Computed values

Q: What does r²SCAN give for C on O's site next to Sn on Hf's site in monoclinic HfO2 in P21/c?
A: The metastable charge-state transition level (+5/+4) referenced to the VBM is 0.19 eV, the metastable charge-state transition level (+4/+3) referenced to the VBM is 1.91 eV, the metastable charge-state transition level (+3/+2) referenced to the VBM is 1.56 eV, the metastable charge-state transition level (+2/+1) referenced to the VBM is 1.99 eV, the metastable charge-state transition level (+1/0) referenced to the VBM is 2.21 eV and the metastable charge-state transition level (0/−1) referenced to the VBM is 2.04 eV.

Q: What does HSE06 give for B substituting for Al neighboring a vacant N site (B<sub>Al</sub>–Va<sub>N</sub>) in 2H-aluminum nitride (remark: B_Al–v_N can rearrange into a lower defect)?
A: The metastable charge-state transition level (−1/−2) referenced to the VBM is 5.59 eV and the metastable charge-state transition level (−1/−2) under the CBM is 0.01 eV.

Task: estimate the HSE06 result for Ga substituting for Al neighboring an O interstitial (Ga<sub>Al</sub>–O<sub>i</sub>) in corundum (alumina).
Answer: metastable charge-state transition level (0/−1) referenced to the VBM 4.54 eV, metastable charge-state transition level (0/−1) under the CBM 3.57 eV, metastable charge-state transition level (−1/−2) referenced to the VBM 3.80 eV, metastable charge-state transition level (−1/−2) under the CBM 4.31 eV, metastable charge-state transition level (−2/−3) referenced to the VBM 8.07 eV and metastable charge-state transition level (−2/−3) under the CBM 0.03 eV

Task: estimate the r²SCAN result for F on O's site next to N on O's site in monoclinic ZrO2 in P21/c.
Answer: metastable charge-state transition level (+4/+3) referenced to the VBM 0.37 eV, metastable charge-state transition level (+3/+2) referenced to the VBM 1.03 eV, metastable charge-state transition level (+2/+1) referenced to the VBM 0.92 eV and metastable charge-state transition level (+1/0) referenced to the VBM 0.68 eV

Task: estimate the HSE06 result for a vacancy of In next to interstitial H in bixbyite In2O3 in Ia-3.
Answer: metastable charge-state transition level (0/−1) referenced to the VBM 1.69 eV, metastable charge-state transition level (0/−1) under the CBM 0.91 eV, metastable charge-state transition level (−1/−2) referenced to the VBM 1.58 eV and metastable charge-state transition level (−1/−2) under the CBM 1.02 eV

Q: What does PBE0 give for Mg substituting for Hf neighboring Y substituting for Zr (Mg<sub>Hf</sub>–Y<sub>Zr</sub>) in monoclinic ordered Hf<sub>0.5</sub>Zr<sub>0.5</sub>O<sub>2</sub> in Pc, no. 7 (ordered mixed crystal)?
A: The metastable charge-state transition level (−1/−2) referenced to the VBM is 1.74 eV and the metastable charge-state transition level (−2/−3) referenced to the VBM is 1.71 eV.

Q: What does r²SCAN give for S on O's site next to a vacancy of Si in alpha-quartz SiO2 in P3221?
A: The metastable charge-state transition level (+2/+1) referenced to the VBM is 3.95 eV, the metastable charge-state transition level (+1/0) referenced to the VBM is 1.92 eV, the metastable charge-state transition level (0/−1) referenced to the VBM is 4.55 eV, the metastable charge-state transition level (−1/−2) referenced to the VBM is 4.44 eV and the metastable charge-state transition level (−2/−3) referenced to the VBM is 6.23 eV.

Q: What does r²SCAN give for S substituting for O neighboring H at an interstitial site (S<sub>O</sub>–H<sub>i</sub>) in monoclinic gallium oxide?
A: The metastable charge-state transition level (+4/+3) referenced to the VBM is -0.46 eV, the metastable charge-state transition level (+3/+2) referenced to the VBM is 0.68 eV and the metastable charge-state transition level (+2/+1) referenced to the VBM is 0.07 eV.

Q: What does HSE06 give for Al substituting for Si neighboring a vacant N site (Al<sub>Si</sub>–Va<sub>N</sub>) in β-silicon nitride?
A: The metastable charge-state transition level (+2/+1) referenced to the VBM is 1.42 eV, the metastable charge-state transition level (+2/+1) under the CBM is 4.36 eV, the metastable charge-state transition level (+1/0) referenced to the VBM is 0.48 eV and the metastable charge-state transition level (+1/0) under the CBM is 5.29 eV.

Q: What does HSE06 give for N substituting for O neighboring H at an interstitial site (N<sub>O</sub>–H<sub>i</sub>) in zircon-type hafnium silicate (remark: N_O–H_i(-2) is lower with its parts further apart)?
A: The metastable charge-state transition level (−1/−2) referenced to the VBM is 4.88 eV and the metastable charge-state transition level (−1/−2) under the CBM is 2.36 eV.

Q: What does HSE06 give for F on O's site next to a vacancy of O in α-quartz GeO2 in P3121 (remark: F_O–v_O(+3) may not be converged)?
A: The metastable charge-state transition level (+3/+2) referenced to the VBM is 2.74 eV and the metastable charge-state transition level (+3/+2) under the CBM is 2.73 eV.

Task: estimate the r²SCAN result for O on N's site next to O on N's site in Si2N2O in Cmc21.
Answer: metastable charge-state transition level (+2/+1) referenced to the VBM 2.84 eV